formula & symmetry & functional & cell volume per atom [Å³ per atom] \\
\hline
WV₂C₂ & Cmcm, orthorhombic & r²SCAN & 10.4 \\